According to r²SCAN+rVV10, the reaction Ca-O + H2O → Ca-OH + H-O of one molecule with one Ca-O bond in CaMgSi₂O₆ in the amorphous state (at one 2.36 Å bond picked as typical, with the attacked Ca bonded to 6 O, and the leaving O to 1 Si, 1 Mg and 1 Ca at angles of 104° and 129° to the bond) (remark: not checked against measurements; a learned potential made the glass; other bonds change too; the search is unsure in glasses with a metal) has a reactant complex energy with respect to the isolated molecule and the empty glass of -1.07 eV.
At the r²SCAN with HSE06 band edges level, interstitial N in zinc-blende GeSi in F-43m (in the growth that favours it most, with chemical potentials relative to the elements of -2.23 eV for N) (remark: a lower state may be missing; not checked against measurements) shows a formation energy E_f of the defect with charge +1 for a Fermi level at the top of the valence band of 3.64 eV, a formation energy E_f of the defect with charge 0 for a Fermi level at the top of the valence band of 3.96 eV, a formation energy E_f of the defect with charge -1 for a Fermi level at the top of the valence band of 4.60 eV and a formation energy for EF in the middle of the band gap of 3.96 eV.
At the DD-PBE0 + transition-state theory with r²SCAN prefactors level, interstitial H in amorphous In-Ga-Zn oxide (In:Ga:Zn = 4:1:1) (174-atom sample no. 1) (remark: a learned potential made the glass; the activation energy is too high, to judge by measurements) shows a log₁₀ Dq (cm² s⁻¹), q = +1, at 100 °C of -22.3, a log₁₀ Dq (cm² s⁻¹), q = +1, at 200 °C of -17.8, a log₁₀ Dq (cm² s⁻¹), q = +1, at 300 °C of -14.9 and a log₁₀ Dq (cm² s⁻¹), q = +1, at 400 °C of -12.8.
According to HSE06, Ni on Zn's site in wurtzite ZnO in P63mc (charge +1, spin 3/2, about C3v symmetry, nucleus: Zn with 4 O at 1.95 to 2.03 Å, 3.25 Å from the atom with the most spin, mean of 6 alike) (remark: the isotropic part lacks core polarization) has an isotropic part of the zinc-67 hyperfine coupling of -0.88 MHz and a ⁶⁷Zn dipolar hyperfine coupling T (A∥ = a_iso + 2T) of 0.24 MHz.